Calculated properties

PdSi on Si(001), with segregated B was studied in r²SCAN with HSE06 band edges (remark: this method failed its lab check), where its electron barrier height equals 0.78 eV and its hole barrier height equals 0.34 eV.
Within r²SCAN with HSE06 band edges, Ga2AsP(001) contacted by HfRh3 (remark: this method failed its lab check) is found to have an electron barrier height of 1.04 eV and a hole barrier height of 0.76 eV.